DFT results

HSE06 predicts that Ge2SSnTe2 (space group Pm) has a calculated largest energy gap near the Fermi level of 1.128 eV and a calculated E_LUMO − E_HOMO of 1.128 eV.